According to r2SCAN, an H atom (neighbours Zn at 1.67 Å (which has 4 O), In at 1.82 Å (5 O); nearest O at 2.44 and 2.55 Å) at interstitial H (charge -1; as H on metal; nearest metals Zn at 1.7 Å, In at 1.8 Å, Ga at 2.8 Å, Ga at 2.9 Å and Ga at 3.4 Å) in amorphous In-Ga-Zn-O (In:Ga:Zn = 1:4:1) (remark: such values missed their lab check, which had only other elements; a learned potential made the glass; usually not the lowest form at this charge) has a ²H NMR quadrupolar coupling parameter C_Q of 0.077 MHz and an EFG tensor asymmetry of 0.17.